First-principles data

When a substitutional Si impurity at the Al site paired with a substitutional Si impurity at the Al site in AlAs (charge 0, Cs symmetry, atom: the defect's Si with the shorter distance to its nearest As, with 4 As as neighbours) is calculated with r²SCAN (remark: the defect has a further local mode, which wasn't calculated), the Einstein frequency along the stiffest axis (all other atoms fixed) is 362 cm-1, the second-highest vibrational wavenumber from the single-atom partial Hessian (all other atoms frozen) is 331 cm-1 and the Einstein wavenumber along the softest principal axis (all other atoms fixed) is 330 cm-1.
When a substitutional B impurity at the C site paired with a substitutional O impurity at the C site in 4H-SiC (P6_3mc) (4H polytype, charge 0, Cs symmetry, atom: the defect's B, with 4 Si as neighbours) is calculated with PBEsol at r2SCAN's lattice, the Einstein frequency along the stiffest axis (all other atoms fixed) is 829 cm-1.
When a substitutional Li impurity at the Ga site in β-Ga2O3 (C2/m) (charge -2, at a 6-fold site of Ga, Cs symmetry, atom: the defect's Li, with 6 O as neighbours) is calculated with HSE06 at r2SCAN's lattice, the Einstein frequency along the stiffest axis (all other atoms fixed) is 395 cm-1.
We ran r²SCAN on F on O's site next to N on O's site in alpha-SnO (P4/nmm) (charge 0, C2 symmetry, atom: the defect's F, with 4 Sn, 3 O and 1 N as neighbours) and found that its Einstein frequency along the stiffest axis (all other atoms fixed) is 292 cm-1, its second-highest vibrational wavenumber from the single-atom partial Hessian (all other atoms frozen) is 280 cm-1 and its Einstein wavenumber along the softest principal axis (all other atoms fixed) is 160 cm-1.